Calculated properties

Crystal & Space group & Functional & Remark & E$_{form}$ [eV per atom] & experimental value \\
\hline
hexagonal PdTiGe & P-62m, no. 189 & MACE-MPA-0 (machine-learned potential) & - & -0.7 & - \\
TiP & P-6m2 & GGA-PBEsol & - & -1.1 & TiP (P63/mmc): formation enthalpy = -282.8 kJ/mol, or -1.466 eV/atom (298 K, relative to red phosphorus) \\
trigonal NiIrRu & P3m1, no. 156 & GGA-PBE & - & 0.1 & - \\
orthorhombic Ni$_{8}$CoFe$_{2}$Mn & Pmm2, no. 25 & r²SCAN & doubtful: it includes the strain energy of another functional's geometry & -0.1 & - \\
monoclinic HfSi$_{3}$O$_{8}$ & P2/m, no. 10 & GGA-PBEsol & - & -2.9 & - \\
tetragonal ordered Hf$_{0.75}$Ti$_{0.25}$O$_{2}$ & P-4m2, no. 115 & SevenNet-0 (machine-learned potential) & - & -3.4 & - \\
tetragonal NbScO$_{4}$ & P-4m2, no. 115 & revTPSS & doubtful: it includes the strain energy of another functional's geometry & -2.8 & - \\
spinel TiMn$_{2}$O$_{4}$ & Fd-3m, no. 227 & WC & not the ground state; doubtful: it includes the strain energy of another functional's geometry & -2.2 & TiMn2O4 (phase not stated): formation enthalpy = -1750 kJ/mol, or -2.5904 eV/atom (298 K) \\
orthorhombic AlIn$_{2}$PSb$_{2}$ & Imm2, no. 44 & GGA-PBE & - & -0.2 & - \\
orthorhombic Mn$_{3}$CoB$_{2}$ & Fmm2, no. 42 & MACE-MPA-0 (machine-learned potential) & - & -0.4 & - \\
cubic V$_{3}$Si & Fm-3m, no. 225 & GGA-PBEsol & - & -0.3 & V3Si (cubic, Pm-3n): formation enthalpy = -154.9 kJ/mol \\
orthorhombic NbZrO$_{4}$ & Pmmn, no. 59 & GGA-PBE & doubtful: it includes the strain energy of another functional's geometry & -2.8 & - \\
rhombohedral ordered GaP$_{0.5}$Sb$_{0.5}$ & R-3m, no. 166 & DFT-LDA & - & 0.0 & - \\
rhombohedral NbTi$_{2}$N$_{2}$ & R3m, no. 160 & GGA-PBE & - & -1.3 & - \\
tetragonal In$_{3}$P$_{2}$Sb & I-4m2, no. 119 & SevenNet-l3i5 (machine-learned potential) & - & -0.2 & - \\
Ruddlesden–Popper NiK$_{2}$F$_{4}$ & - & vdW-DF-cx & not the ground state & -2.5 & - \\